| Formula | Symmetry | System | measured | Method | Remark | E_vac − E_CBM [eV] |
|---|---|---|---|---|---|---|
| corundum-type In₂O₃ (0001) | - | slab thickness = 9.7 Å | In2O3 (Ia-3): electron affinity 4.3 eV | PBEsol+D3(BJ) | - | 5.2 |
| CdI2 | R3m | sheet, 2 layers | - | r2SCAN+rVV10 | - | 3.9 |
| rhombohedral Sc₂O₃ (0001) | R3̄c | slab thickness = 7.2 Å | - | PBE | - | 3.5 |
| zinc-blende AlAs | F-43m | (110) surface, 12.0 Å film | AlAs (F-43m): electron affinity 3.5 eV (300 K) | HSE06@PBE | - | 4.0 |
| Mg3ZnO4 | R-3m | (11-20) surface, 7.5 Å film | - | r2SCAN | - | 2.9 |
| Li4OI2 | I4/mmm | sheet, 1 layer | - | PBEsol+D3(BJ) | - | 1.5 |
| hexagonal KMgAs (112̄0) | P6₃mc | slab thickness = 4.5 Å | - | PBEsol | - | 2.0 |
| hexagonal CaCuP (112̄0) | P6₃/mmc | slab thickness = 8.0 Å | - | optB88-vdW | - | 2.7 |
| trigonal WSSe | P3̄m1 | sheet, 1-layer slab | - | r2SCAN | doubtful | 3.3 |
| GaAlPSb | P3m1 | (11-20) surface, 6.2 Å film | - | revPBE | - | 4.4 |
| tetragonal YSc₂N₃ (110) | I4/mmm | slab thickness = 9.3 Å | - | r2SCAN | - | 2.9 |
| orthorhombic CuTaS₃ (001) | Pnma | slab thickness = 5.8 Å | - | HSE06 | - | 4.8 |